Computed values

## hP16-WB3 [P63/mmc], (0001) surface, ending in half a plane of W over 3 B
r²SCAN results
γ_avg: 4.08 J/m²
mean surface stress (f_xx + f_yy)/2 (tension positive): -0.7 N/m